DFT results

fluorite-type Al2Cu [Fm-3m], (111) surface, 16.5 Å film / LDA / work function 4.52 eV
(001)-oriented cubic PbBi surface [Fm3̄m], 12.8 Å film / RPBE / work function 3.56 eV
(010)-oriented monoclinic PtNiGe₂ surface [P2₁/c], 11.9 Å film / r²SCAN / work function 4.79 eV
(101̄0)-oriented hexagonal MoC surface [P6₃/mmc], 10.0 Å film / PBEsol / work function 4.57 eV [experiment: MoC (phase not stated): work function 3.8 eV]
CoFe [P-6m2], (11-20) surface, 5.0 Å film / PBE / work function 4.19 eV
(100)-oriented tetragonal LaRhGe₃ surface [I4mm], 6.6 Å film / PBEsol / work function 4.03 eV
WP, (100) film, about 11 Å thick, with Sb for the outermost P / PBE / work function 4.65 eV
rhombohedral Ge₂RhVTe₆ [R3], isolated sheet, 2 layers / LDA / work function 4.96 eV
(001)-oriented ε-FeSi-type NiSi surface, 8.9 Å film / PW91 / work function 4.62 eV [experiment: NiSi (Pnma): work function 4.82 eV]
monoclinic TiSnS₂Se₂ [C2/m], isolated sheet, 1 layer / r²SCAN / work function 6.00 eV
(100)-oriented orthorhombic ZrVP surface [Pnma], 9.8 Å film / PBEsol / work function 4.65 eV
VCoSi [Pnma], (010) surface, 8.8 Å film / PBEsol / work function 4.79 eV
Ni₂Ag₃, slab cut parallel to the (100) plane, about 8 Å thick, with Au for the outermost Ag / PBEsol / work function 5.06 eV
(100)-oriented monoclinic TiNbGe₂Si₂ surface [C2], 8.6 Å film / PBE / work function 4.29 eV
Mg3Au [P63/mmc], (0001) surface, 8.5 Å film / PBEsol / work function 3.32 eV
(111)-oriented CaF2-type NiSi₂ surface, 6.3 Å film / PBE / work function 4.55 eV [experiment: NiSi2 (Fm-3m): work function 5.03 eV]
NiO, slab cut parallel to the (001) plane, about 8 Å thick, with Mg for the outermost Ni / PBE / work function 3.37 eV
AuCuSb2, (10-10) film, about 11 Å thick, with Pb for the outermost Sb / PBE / work function 3.83 eV
monoclinic NbW₂S₄Se₂ [Cm], isolated sheet, 2 layers / r2SCAN+rVV10+SOC (remark: doubtful) / work function 5.95 eV
(0001)-oriented C40 TaGe₂ surface, 6.7 Å film / PBEsol / work function 4.38 eV
(001)-oriented rock-salt InN surface [Fm3̄m], 9.3 Å film / r²SCAN / work function 4.31 eV
Co, (111) film, about 10 Å thick, with Pt for the outermost Co / PBEsol / work function 5.31 eV
TaMoSe₄, isolated sheet / PBE / work function 5.41 eV
(112̄0)-oriented hexagonal ThCd₂ surface [P6/mmm], 7.5 Å film / r²SCAN / work function 4.00 eV